[PET-OMAD-S (machine-learned potential)] HfNb₃P₄ in Pm3̄m, cubic: formation energy = -0.83 eV per atom
[r²SCAN] Rb₃La₃S₃Te₂Se in Cm, monoclinic: formation energy = -2.02 eV per atom